First-principles data

Within LDA, K2H6GeO6 (R-3) (remark: doubtful) is found to have a harmonic average of the effective mass of holes over crystal directions of 4.625 m₀.
Within HISS, ZnGe4O9 (C2, monoclinic) (remark: doubtful) is found to have a harmonic average of the effective mass of holes over crystal directions of 2.980 m₀.
Within r²SCAN, Sc2Se2Te (Immm, orthorhombic) is found to have a harmonic average of the effective mass of holes over crystal directions of 0.256 m₀, a G_Hill of 30.61 GPa, a modulus of elasticity (Hill average) of 75.48 GPa, a ν (Hill average) of 0.233 and a polycrystalline longitudinal elastic wave velocity vl of 4.375 km s⁻¹.
Al4As3Sb (Pmm2) was studied in TASK, where its harmonic average of the effective mass of holes over crystal directions equals 0.365 m₀.
Within PBEsol, CdSrICl3 (R3m, rhombohedral) is found to have a harmonic average of the effective mass of holes over crystal directions of 0.827 m₀, a G_Hill of 4.40 GPa, a modulus of elasticity (Hill average) of 11.53 GPa, a stiffness matrix element C11 of 33.32 GPa and a stiffness matrix element C12 of 18.84 GPa.
Within PBEsol, Sr2Ca2P2S (I4/mmm, tetragonal) is found to have a harmonic average of the effective mass of holes over crystal directions of 0.508 m₀, a stiffness matrix element C11 of 116.3 GPa, a stiffness matrix element C12 of 4.18 GPa, a stiffness matrix element C13 of 14.97 GPa and a stiffness matrix element C33 of 114.9 GPa.
InPS2Se2 (P1) was studied in PBEsol (remark: doubtful), where its harmonic average of the effective mass of holes over crystal directions equals 0.729 m₀.
Within r²SCAN+SOC, LiAg3ZrSe4 (P-43m) is found to have a harmonic average of the effective mass of holes over crystal directions of 0.621 m₀.